First-principles data

With vdW-DF-C09, we obtain for titanium diselenide in Pbcn ((001) biaxial strain, ε = -2.4%) (remark: doubtful) a DOS near EF (about ±0.4 eV) of 0.404 states/eV per atom.
Calculations on InNb3 in Pm-3n with GGA-PBEsol yield a DOS near EF (about ±0.4 eV) of 1.329 states/eV per atom.
Calculations on La3Bi6SbAs2 in C2/m (-0.5% biaxial strain in the (010) plane) with r²SCAN yield a DOS near EF (about ±0.4 eV) of 0.538 states/eV per atom, an energy relative to the unstrained structure of 0.520 meV atom⁻¹ and a mean biaxial stress (tension positive) of -0.572 GPa.
Calculations on In6AsPS4 in C2/m with r2SCAN+SOC yield a DOS near EF (about ±0.4 eV) of 0.272 states/eV per atom.
Calculations on 9R-barium ruthenate in R-3m with BEEF-vdW yield a DOS near EF (about ±0.4 eV) of 0.644 states/eV per atom.
Calculations on MnPSe4 in P-1 with r2SCAN+rVV10 yield a DOS near EF (about ±0.4 eV) of 0.272 states/eV per atom, a degree of spin polarisation around EF of 9.13 %, a frequency of the highest optical mode at Γ in the computed cell of 374.3 cm^-1 and a largest single-site spin moment (m_max) of 2.998 μB.
Calculations on In4AuAs5 in Imm2 with LDA yield a DOS near EF (about ±0.4 eV) of 0.404 states/eV per atom.
With r²SCAN, we obtain for Fe4LaCa3C4 in I4mm ((100) biaxial strain, ε = -1.5%) a DOS near EF (about ±0.4 eV) of 0.735 states/eV per atom, an energy relative to the unstrained structure of 4.435 meV atom⁻¹ and a mean biaxial stress (tension positive) of -2.857 GPa.
With LDA, we obtain for Sc3InBi2O4 in Amm2 a DOS near EF (about ±0.4 eV) of 0.146 states/eV per atom.
Calculations on Ta8AlGaGe2 in P422 with HSE yield a DOS near EF (about ±0.4 eV) of 0.431 states/eV per atom.
Calculations on Cu3AsS4 in P-43m with r²SCAN yield a DOS near EF (about ±0.4 eV) of 0.344 states/eV per atom.
Calculations on NiCo7Ti4 in P2/m with PBEsol+SOC yield a DOS near EF (about ±0.4 eV) of 1.410 states/eV per atom.
Calculations on PbMnRb2S4 in I-42m with GGA-PBEsol (remark: not the ground state; doubtful: it relaxed to a cell whose proportions differ from the given one's by over 8%) yield a DOS near EF (about ±0.4 eV) of 0.528 states/eV per atom, a frequency of the highest optical mode at Γ in the computed cell of 361.0 cm^-1 and a largest single-site spin moment (m_max) of 2.597 μB.
With HSE, we obtain for AgBaO2 in P4/mmm a DOS near EF (about ±0.4 eV) of 0.133 states/eV per atom.
Calculations on RhCo2Y2Ge in C2/m with GGA-PBEsol yield a DOS near EF (about ±0.4 eV) of 0.925 states/eV per atom, a Voigt–Reuss–Hill shear modulus of 52.85 GPa, a Hill Young's modulus EH of 141.2 GPa, a frequency of the highest optical mode at Γ in the computed cell of 291.8 cm^-1, an enthalpy of mixing ΔH_mix from the R-3m end members Y2Rh3Ge and Y2Co3Ge of -0.591 meV atom⁻¹ and a νH of 0.336.
With GGA-PBEsol, we obtain for cubic perovskite BaNbO3 in Pm-3m a DOS near EF (about ±0.4 eV) of 0.245 states/eV per atom.
With r²SCAN, we obtain for V3Ta2HfC6 in P4mm a DOS near EF (about ±0.4 eV) of 0.511 states/eV per atom.
With r2SCAN+SOC, we obtain for GaIn2Sr6Si3 in C2 a DOS near EF (about ±0.4 eV) of 0.387 states/eV per atom.
Calculations on SrTiPt2 in Cmmm with GGA-PBEsol yield a DOS near EF (about ±0.4 eV) of 0.669 states/eV per atom and a frequency of the highest optical mode at Γ in the computed cell of 259.1 cm^-1.
With GGA-PBEsol, we obtain for Y2ScRh3Ni3In3 in Imm2 (+0.5% biaxial strain in the (010) plane) a DOS near EF (about ±0.4 eV) of 0.662 states/eV per atom, an energy relative to the unstrained structure of 0.500 meV atom⁻¹ and a mean biaxial stress (tension positive) of 0.970 GPa.
With HISS+SOC, we obtain for AlGa2N2Sb in Cm a DOS near EF (about ±0.4 eV) of 0.142 states/eV per atom.
Calculations on VW4HfN6 in P3m1 with LDA (remark: not the ground state; doubtful) yield a DOS near EF (about ±0.4 eV) of 0.599 states/eV per atom.
Calculations on SnGaMn in I4mm ((001) biaxial strain, ε = +1%) with LDA yield a DOS near EF (about ±0.4 eV) of 0.780 states/eV per atom and a largest single-site spin moment (m_max) of 2.998 μB.
Calculations on NbZr3Ta8 in C2/m with HSE yield a DOS near EF (about ±0.4 eV) of 1.069 states/eV per atom and an enthalpy of mixing ΔH_mix from the I4/mmm end members Ta2Nb and Ta2Zr of 26.08 meV atom⁻¹.